Calculated properties

Compound  Symmetry  Theory  E_f [eV/atom]
Li₃Ag₃Cl₅Br  P3m1  PBEsol  -1.13
CaCuSnO₄  I4mm  PBEsol  -1.60